Simulation summary

When the (010) surface of intermetallic Pd4AuIn in C2/m (7.8 Å film) is calculated with SevenNet-l3i5 (machine-learned potential), the surface energy is 1.27 J/m2.
When the (010) surface of MgAg2SiSSe3 in Cm (16.2 Å film) is calculated with HSE06, the ionization potential is 6.31 eV.
We ran r²SCAN on the (11-20) surface of tin carbide (SnC) in R-3m (5.3 Å film) and found that its mean distance to the nearest neighbour is 1.793 Å, its distance between the film's outermost nuclei is 4.120 Å and its shortest distance between two atoms is 1.276 Å.
When the (100) surface of intermetallic Ir3Zn in Imm2 (4.1 Å film) is calculated with r²SCAN, the density of states within about 0.2 eV of the Fermi level is 1.321 states/eV per atom.
When the (010) surface of ordered Mg0.2Zn0.8O in Immm (6.4 Å film) is calculated with HISS, the ionization potential is 6.27 eV.
When the point defect Si_Al (12-fold site) in intermetallic Au7Al5 in C2/m (1 in 15) is calculated with r²SCAN, the lattice constant a is 13.09 Å, the lattice constant b is 3.411 Å, the lattice constant c is 10.63 Å, the mean distance from the doped site to its 12 nearest neighbours is 2.917 Å and the change in volume per atom is 0.938 %.
We ran LDA on the (001) surface of intermetallic Fe2Co3Pt4 in C2/m (22.5 Å film) and found that its density of states within about 0.2 eV of the Fermi level is 1.065 states/eV per atom, its spin polarisation near the Fermi level is -55.42 % and its largest spin moment on one atom is 2.811 μB.
When intermetallic BaPtAuBi2 in P2_1/m is calculated with r²SCAN, the density of states within about 0.2 eV of the Fermi level is 0.361 states/eV per atom.
When a neutral La vacancy in SrCa2LaRu in P4/mmm (30-atom cell, from the pure elements) is calculated with PBEsol, the formation energy is 2.24 eV.
We ran r²SCAN on the point defect Ge_Al in BaSr2AlO4F in I4/mcm (1 in 4) and found that its lattice constant a is 6.916 Å, its lattice constant c is 11.33 Å, its mean distance from the doped site to its 4 nearest neighbours is 1.922 Å and its change in volume per atom is 1.581 %.
We ran r²SCAN on silver gold indium oxide (AgAuIn2O4) in P2/m and found that its volume is 14.8 Å³/atom.
When the point defect Al_Pt in Cr3Si-type Ta3Pt (1 in 8) is calculated with r2SCAN+SOC (remark: doubtful: it includes the strain energy of another functional's geometry), the substitution energy is 0.60 eV.
When the point defect V_As^0 (site 4 of 4) in indium aluminum arsenide (InAl5As6) in R3 (24-atom cell, from the pure elements) is calculated with HSE06 (remark: doubtful: it includes the strain energy of another functional's geometry), the formation energy is 4.07 eV.
We ran r²SCAN on the (11-20) surface of ordered AlP0.2As0.2Sb0.6 in R3m (4.2 Å film) and found that its electron affinity is 3.64 eV.
When BZrN2Cl in I-4m2 is calculated with r²SCAN, the hole mass (harmonic mean over directions) is 1.141 m_e.
When Mn substituting for Mo (15-fold site) in Mo4Ni3 in Cmmm (1 in 16) is calculated with HSE06 (remark: doubtful), the substitution energy is -2.24 eV.